alpha-cristobalite SiO2 (101) surface carrying 4.9 × 10¹⁴ single silanols/cm², band of the symmetric C-H stretch of CH2 bonded to two C (mixed with the C-H stretch of CH2 bonded to two C; one mode per cell) at the reacting site after the step O-H* + Ir(MeCp)(chd) → O-Ir(chd)* + MeCpH (chd = 1,3-cyclohexadiene), 1.6 nm² cell / PBEsol (remark: such values missed their lab check in r2SCAN+rVV10; the product may have lower forms) / harmonic wavenumber 2935 cm-1